r²SCAN+D3(BJ) gives Ta substituting for Zr (site 2 of 4) in Zr4S7Se [P3m1] (1 in 12) a lattice constant a of 3.656 angstrom, a c-axis lattice parameter of 23.55 angstrom, an average distance from the dopant site to its 6 nearest neighbors of 2.539 angstrom and a lattice volume change on a per-atom basis of -1.432 %.
PBEsol gives a neutral Sc vacancy (site 1 of 2) in ScInGaN3 [P3m1] (36-atom cell) (remark: doubtful: the moment doesn't fit the electron count, so bands are partly filled on this k-mesh) a total spin magnetic moment of the cell of 2.84 μ_B and a maximum site-projected spin moment of 0.609 μ_B.
SevenNet-l3i5 (machine-learned potential) predicts that Hf2TaMoSi2 [Pmc21] has a cell volume per atom of 17.1 A^3/atom.
HSE06 gives the (11-20) surface plane of Sc4GaC2Sb [P-6m2] (5.0 Å film) a density of states within about 0.2 eV of the Fermi energy of 0.226 states/eV per atom.
MACE-MPA-0 (machine-learned potential) gives FeCoPI [Pmm2] (remark: doubtful: it includes the strain energy of another functional's geometry) a formation energy from the elements of 0.06 eV/atom.
HSE06 gives Se on the Te site (site 1 of 2) in ordered Mg0.5Cd0.5Te [Pmc21] (3.12% Se) a calculated maximum gap around the Fermi energy of 2.322 eV and a calculated occupied-unoccupied gap of 2.322 eV.
r2SCAN predicts that Mn on the Ni site (site 4 of 5) in Co2Pd7Ni5 [P3m1] (6.67% Mn) has a lattice constant a of 2.674 angstrom, a c-axis lattice parameter of 29.68 angstrom, an average distance from the dopant site to its 12 nearest neighbors of 2.639 angstrom and a lattice volume change on a per-atom basis of 0.334 %.
HSE06 gives Na on the Ag site in AgGeTaO5 [C2/c] (1 in 4) a calculated maximum gap around the Fermi energy of 4.022 eV and a calculated occupied-unoccupied gap of 4.022 eV.
PBEsol predicts that a neutral vacancy on the Hf sublattice in HfZrAu2Ge4 [P4mm] (32-atom cell) has a density of states within about 0.4 eV of the Fermi energy of 0.446 states/eV per atom.
HSE06 gives the (10-10) surface plane of Sc3CoIn3Ge2 [P-62m] (6.1 Å film) a calculated band gap of 0.00 eV.
PBEsol gives Nb on the Pt site in platinum ditelluride (PtTe2) [P-3m1] (16.7% Nb) (remark: doubtful: it relaxed to a cell whose proportions differ from the given one's by over 8%) a density of states within about 0.4 eV of the Fermi energy of 0.407 states/eV per atom.
r2SCAN gives Gd on the Mo site in alpha-molybdenum diboride (1 in 8) a ΔE_sub of -0.95 eV.
r2SCAN gives the (110) surface of Ru2Pt2NiAl5 [P4/mmm] (4.3 Å film) (remark: doubtful) a density of states within about 0.2 eV of the Fermi energy of 0.606 states/eV per atom.
HSE06 gives the (110) surface plane of TiNbVIr [F-43m] (13.1 Å film) (remark: doubtful: it includes the strain energy of another functional's geometry) an E_surf of 2.59 J/m2.
PET-MAD-S 1.6 (machine-learned potential) gives Nb4Rh4As3P [Pm] an aggregate shear-wave velocity VS of 2.624 km/s and an elastic Debye temperature θD of 355.4 K.
r2SCAN gives the (100) surface of MgAg2SiS4 [I-42m] (8.2 Å film) an E_surf of 0.95 J/m2.
HSE06 predicts that S on the F site in SrY2F8 [P4/mmm] (1 in 24) has a lattice constant a of 5.405 angstrom, a c-axis lattice parameter of 6.018 angstrom, an average distance from the dopant site to its 8 nearest neighbors of 2.914 angstrom and a lattice volume change on a per-atom basis of 2.722 %.
SCAN+rVV10 predicts that a neutral B interstitial in Ta4Nb2C3 [P3m1] (36-atom cell) has a density of states within about 0.4 eV of the Fermi energy of 0.298 states/eV per atom.
TASK gives Ge substituting for Al in CsAlTe2 [I4/mcm] (1 in 8) a total spin magnetic moment of the cell of 0.982 μ_B and a maximum site-projected spin moment of 0.150 μ_B.
TM gives RuAg6Pd2 [Immm] (remark: doubtful: it includes the strain energy of another functional's geometry) a formation energy from the elements of 0.19 eV/atom.
r2SCAN predicts that the (10-10) surface plane of MgLaAu2Zn2 [P-3m1] (3.9 Å film) has an average nearest-neighbour interatomic distance of 2.735 angstrom, a film thickness (nucleus to nucleus) of 2.942 angstrom and a shortest interatomic contact of 2.571 angstrom.
PBE0 predicts that BaH4O2Br2 [C2/c] has a calculated maximum gap around the Fermi energy of 6.348 eV and a calculated occupied-unoccupied gap of 6.348 eV.
Stillinger-Weber (force field) gives HgZn4S4Se [Imm2] a cell volume per atom of 21.5 A^3/atom.
PBEsol+DMFT gives MnRuBi4 [P2/m] a long-time d-shell moment in the paramagnet (maximum over sites) of 3.477 μ_B and a highest instantaneous on-site magnetic moment of the d electrons of 3.622 μ_B.
PBEsol+SOC gives the (10-10) surface of Sc2Fe3Al [P63/mmc] (4.3 Å film) a net magnetization of 0.85 Bohr magnetons per atom.
PBEsol predicts that the (001) surface plane of tetragonal cesium perrhenate [I41/amd] (7.3 Å film) has an electron affinity (EA) of 3.12 eV.
PBEsol gives Sb on the Zn site (site 3 of 3) in α-zinc phosphide (1 in 24) a calculated occupied-unoccupied gap of 0.000 eV.
PET-MAD-S 1.6 (machine-learned potential) gives InSnSb [P63mc] (remark: without LO-TO splitting) a highest optical phonon frequency at Γ of 139 cm-1.
MACE-MPA-0 (machine-learned potential) gives Zr5Ru4Ni [P4/mmm] a formation energy from the elements of -0.58 eV/atom.
HSE06 gives the (001) surface plane of ScGa2AlO6 [C2/c] (5.2 Å film) a calculated minimum vertical band gap of 4.398 eV.
r2SCAN gives Pb2SnMgTeS3 [P-1] a calculated band gap of 0.60 eV.
r2SCAN predicts that a neutral Ag-on-Mn antisite in AgMnInTe3 [P1] (36-atom cell) (remark: doubtful: the moment doesn't fit the electron count, so bands are partly filled on this k-mesh) has a calculated maximum gap around the Fermi energy of 0.750 eV and a calculated occupied-unoccupied gap of 0.000 eV.